Computed values

Within LDA on r2SCAN+rVV10 geometries, a shorted capacitor of polar (Pca21) Hf0.5Zr0.5O2 (001) between W(110) electrodes (8 cation planes thick, ordered alloy, bcc W strained to fit the film, abrupt single-domain model, polarization counted from cubic fluorite, with 1/6 O removed for each outermost cation at its top interface, polarized away from the top interface) (remark: not checked against measurements; includes any change in the interface's reconstruction) is found to have an energy change from the stoichiometric interface (relative to O2 at 0 K, uncorrected) of 4.59 eV per O removed.